First-principles data

- free-standing ZrO2 slab (parent phase: monoclinic P21/c, orientation: (010), cation layers: 6), 2×1 cell, bare: r2SCAN+rVV10 (remark: not checked against measurements) surface stress f along the 10.26 Å cell axis (f > 0 for tension) 0.88 N/m, surface stress σ_s perpendicular to the 10.26 Å cell vector (negative if compressive) 4.65 N/m, absolute in-plane shear surface stress parallel to the 10.26 Å cell edge 0.49 N/m